Computed values

## FePtNi₆ (P4/mmm, No. 123)
MACE-MPA-0 (machine-learned potential) results
GH: 93.75 GPa
Hill-averaged Young's modulus: 245.1 GPa
elastic modulus C11: 290.4 GPa
elastic modulus C12: 176.6 GPa
elastic modulus C13: 171.2 GPa
elastic modulus C33: 288.7 GPa